At the r2SCAN+rVV10 level, one adsorbed gold atom at a step with a triangular microfacet (B type) on the (111) surface of rhodium (remark: this method missed its lab check on barriers; the slab's magnetism may be an artefact) shows an energy barrier for adatom hops across the upper terrace of 0.136 eV, an Ea for hopping along the step foot of 0.546 eV, a step-descent barrier by hopping, from the upper step edge of 0.434 eV, an ES barrier for descent by hopping, E_saddle(step) − E_saddle(terrace) of 0.307 eV, a step-down diffusion barrier via atomic exchange, relative to the upper-edge site of 0.685 eV and an ES barrier for descent by exchange, E_saddle(step) − E_saddle(terrace) of 0.558 eV.
According to r2SCAN+rVV10, one adsorbed nickel atom at a step with a triangular microfacet (B type) on the (0001) surface of magnesium (remark: this method missed its lab check on barriers; the adatom is metastable, as it's lower once it enters or rearranges the surface) has an energy barrier for adatom hops across the upper terrace of 0.105 eV, an Ea for hopping along the step foot of 0.271 eV, a step-descent barrier by hopping, from the upper step edge of 0.533 eV, an ES barrier for descent by hopping, E_saddle(step) − E_saddle(terrace) of 0.427 eV, a step-down diffusion barrier via atomic exchange, relative to the upper-edge site of 0.034 eV and an ES barrier for descent by exchange, E_saddle(step) − E_saddle(terrace) of -0.072 eV.
At the r2SCAN+rVV10 level, a single Ag adatom at a close-packed step on vicinal Ta(110) (remark: this method missed its lab check on barriers; the program warned about an electronic state; the slab's magnetism may be an artefact) shows an energy barrier for adatom hops across the upper terrace of 0.299 eV, a step-descent barrier by hopping, from the upper step edge of 0.553 eV and an ES barrier for descent by hopping, E_saddle(step) − E_saddle(terrace) of 0.441 eV.
At the RPBE level, one adsorbed antimony atom at a step with a triangular microfacet (B type) on the (111) surface of aluminum (remark: the same calculation in r2SCAN+rVV10 missed its lab check on barriers) shows an energy barrier for adatom hops across the upper terrace of 0.204 eV, an Ea for hopping along the step foot of 0.482 eV, a step-descent barrier by hopping, from the upper step edge of 0.388 eV and an ES barrier for descent by hopping, E_saddle(step) − E_saddle(terrace) of -0.004 eV.
At the RPBE level, a single Bi adatom at a close-packed step on vicinal Ni(100) (remark: the same calculation in r2SCAN+rVV10 missed its lab check on barriers) shows an energy barrier for adatom hops across the upper terrace of 0.593 eV, an Ea for hopping along the step foot of 0.278 eV, a step-descent barrier by hopping, from the upper step edge of 0.932 eV, an ES barrier for descent by hopping, E_saddle(step) − E_saddle(terrace) of 0.395 eV, a step-down diffusion barrier via atomic exchange, relative to the upper-edge site of 0.909 eV and an ES barrier for descent by exchange, E_saddle(step) − E_saddle(terrace) of 0.372 eV.
At the PBEsol level, a single Bi adatom at a close-packed step on vicinal Pt(100) (remark: the same calculation in r2SCAN+rVV10 missed its lab check on barriers) shows an energy barrier for adatom hops across the upper terrace of 1.056 eV, an Ea for hopping along the step foot of 0.509 eV, a step-descent barrier by hopping, from the upper step edge of 1.195 eV, an ES barrier for descent by hopping, E_saddle(step) − E_saddle(terrace) of 0.220 eV, a step-down diffusion barrier via atomic exchange, relative to the upper-edge site of 1.488 eV and an ES barrier for descent by exchange, E_saddle(step) − E_saddle(terrace) of 0.513 eV.
At the PBEsol level, a single Rh adatom at an A step (with a square microfacet) of Os(0001) (remark: the same calculation in r2SCAN+rVV10 missed its lab check on barriers) shows an energy barrier for adatom hops across the upper terrace of 0.603 eV, an Ea for hopping along the step foot of 1.178 eV, a step-descent barrier by hopping, from the upper step edge of 0.782 eV, an ES barrier for descent by hopping, E_saddle(step) − E_saddle(terrace) of -0.042 eV, a step-down diffusion barrier via atomic exchange, relative to the upper-edge site of 1.313 eV and an ES barrier for descent by exchange, E_saddle(step) − E_saddle(terrace) of 0.489 eV.
According to PBEsol, a single Al adatom at an A step (with a square microfacet) of Re(0001) (remark: the same calculation in r2SCAN+rVV10 missed its lab check on barriers) has an energy barrier for adatom hops across the upper terrace of 0.118 eV, an Ea for hopping along the step foot of 0.604 eV, a step-descent barrier by hopping, from the upper step edge of 0.387 eV, an ES barrier for descent by hopping, E_saddle(step) − E_saddle(terrace) of 0.293 eV, a step-down diffusion barrier via atomic exchange, relative to the upper-edge site of 0.574 eV and an ES barrier for descent by exchange, E_saddle(step) − E_saddle(terrace) of 0.480 eV.
According to RPBE, a single Au adatom at a close-packed step of Nb(110) (remark: the same calculation in r2SCAN+rVV10 missed its lab check on barriers; the slab's magnetism may be an artefact) has an energy barrier for adatom hops across the upper terrace of 0.315 eV, an Ea for hopping along the step foot of 0.316 eV, a step-descent barrier by hopping, from the upper step edge of 0.301 eV, an ES barrier for descent by hopping, E_saddle(step) − E_saddle(terrace) of 0.094 eV, a step-down diffusion barrier via atomic exchange, relative to the upper-edge site of 0.909 eV and an ES barrier for descent by exchange, E_saddle(step) − E_saddle(terrace) of 0.702 eV.